{"formula": "SrCa3Pb2Sn2O12", "sg": "P1, no. 1", "xc": "r2SCAN", "density [g/cm3]": 6.576, "average nearest-neighbour interatomic distance [angstrom]": 2.137, "a-axis length [angstrom]": 5.642, "unit cell dimension b [angstrom]": 5.825, "length of lattice vector c [angstrom]": 8.080, "mean Sr–neighbor distance (8 nearest neighbors) [angstrom]": 2.643}
{"formula": "Ta2AlC", "sg": "R-3m, no. 166", "xc": "r2SCAN", "density [g/cm3]": 11.43, "average nearest-neighbour interatomic distance [angstrom]": 2.352, "a-axis length [angstrom]": 3.083, "length of lattice vector c [angstrom]": 21.24, "average nearest-neighbor distance at the 12-coordinate Al site [angstrom]": 2.998, "measured": "Ta2AlC (P63/mmc): density 11.82 g/cm³ (theoretical density from lattice parameters)"}
{"formula": "La2CaAl", "sg": "P4mm, no. 99", "xc": "PBEsol", "density [g/cm3]": 4.648, "average nearest-neighbour interatomic distance [angstrom]": 3.313, "a-axis length [angstrom]": 3.636, "length of lattice vector c [angstrom]": 9.317, "average nearest-neighbor distance at the 13-coordinate La site [angstrom]": 3.654}
{"formula": "ordered CdS0.4Se0.6", "sg": "Imm2, no. 44", "xc": "r2SCAN", "density [g/cm3]": 5.229, "average nearest-neighbour interatomic distance [angstrom]": 2.579, "a-axis length [angstrom]": 4.264, "unit cell dimension b [angstrom]": 21.33, "length of lattice vector c [angstrom]": 6.027, "average nearest-neighbor distance at the 4-coordinate Cd site [angstrom]": 2.612}
{"formula": "SbAsTe2Se", "sg": "Cm, no. 8", "xc": "r2SCAN+D3(BJ)", "density [g/cm3]": 5.923, "average nearest-neighbour interatomic distance [angstrom]": 2.686, "a-axis length [angstrom]": 14.49, "unit cell dimension b [angstrom]": 4.066, "length of lattice vector c [angstrom]": 10.16, "conventional-cell β [degrees]": 96.10}
{"formula": "BeHg4SSe4", "sg": "R3m, no. 160", "xc": "r2SCAN", "density [g/cm3]": 7.335, "average nearest-neighbour interatomic distance [angstrom]": 2.494, "a-axis length [angstrom]": 4.171, "length of lattice vector c [angstrom]": 52.25, "average nearest-neighbor distance at the 4-coordinate Hg site [angstrom]": 2.624}
{"formula": "Hf2TaWS4Se4", "sg": "C2/m, no. 12", "xc": "r2SCAN+D3(BJ)", "density [g/cm3]": 7.460, "average nearest-neighbour interatomic distance [angstrom]": 2.508, "a-axis length [angstrom]": 12.19, "unit cell dimension b [angstrom]": 6.986, "length of lattice vector c [angstrom]": 8.578, "conventional-cell β [degrees]": 134.7}
{"formula": "Na2AgInSe2", "sg": "P-6m2, no. 187", "xc": "r2SCAN", "density [g/cm3]": 4.966, "average nearest-neighbour interatomic distance [angstrom]": 2.987, "a-axis length [angstrom]": 4.915, "length of lattice vector c [angstrom]": 6.817, "average nearest-neighbor distance at the 3-coordinate In site [angstrom]": 2.838}
{"formula": "Rb5KSOTe", "sg": "P4mm, no. 99", "xc": "r2SCAN", "density [g/cm3]": 2.623, "average nearest-neighbour interatomic distance [angstrom]": 2.960, "a-axis length [angstrom]": 5.818, "length of lattice vector c [angstrom]": 12.01, "average K-site bond length (first coordination sphere) [angstrom]": 2.519}
{"formula": "Ba3CdO4", "sg": "Cmmm, no. 65", "xc": "r2SCAN", "density [g/cm3]": 6.268, "a-axis length [angstrom]": 7.654, "unit cell dimension b [angstrom]": 10.32, "length of lattice vector c [angstrom]": 3.946, "average nearest-neighbor distance at the 6-coordinate Cd site [angstrom]": 2.643}
{"formula": "BaZnBiF", "sg": "P4/nmm, no. 129", "xc": "r2SCAN", "density [g/cm3]": 7.125, "average nearest-neighbour interatomic distance [angstrom]": 2.750, "a-axis length [angstrom]": 4.546, "length of lattice vector c [angstrom]": 9.713, "average nearest-neighbor distance at the 8-coordinate Zn site [angstrom]": 3.020}
{"formula": "Sn2SiC", "sg": "Cm", "xc": "r2SCAN", "density [g/cm3]": 5.352, "average nearest-neighbour interatomic distance [angstrom]": 2.314, "average Sn nearest-neighbor distance [angstrom]": 2.276}